Simulation summary

crystal & symmetry & system & theory & remark & isotropic ²⁹Si hyperfine coupling a [MHz] & axial ²⁹Si hyperfine coupling b (A∥ = a + 2b) [MHz] \\
\hline
diamond cubic Si & Fd-3m & interstitial Au, charge 0, spin 1/2, about Td symmetry, nucleus: Si with 4 Si at 2.35 to 2.36 Å, 4.55 Å from the atom with the most spin, mean of 12 alike & r2SCAN on HSE06 geometries & this charge is never the stable one; probably depends on the cell's size; the isotropic part lacks core polarization & -2.00 & -0.96 \\
beta-Si$_3$N$_4$ & - & Fe dopant on a Si site ($\mathrm{Fe_{Si}}$), charge +1, spin 5/2, about Cs symmetry, nucleus: Si with 4 N at 1.71 to 1.76 Å, 3.23 Å from the atom with the most spin & r2SCAN on HSE06 geometries & a state with opposed spins is lower; not HSE06's ground state; the isotropic part lacks core polarization & 4.30 & -0.36 \\